First-principles data

We ran HSE06 + SOC on holes in CdBeTe$_2$ in Pmn2$_1$, no. 31 and found that its maximum PF/τ at room temperature is 4.6 ×10¹⁰ W/(m K² s), its maximum PF/τ at 600 K is 14 ×10¹⁰ W/(m K² s) and its maximum PF/τ at 900 K is 24 ×10¹⁰ W/(m K² s).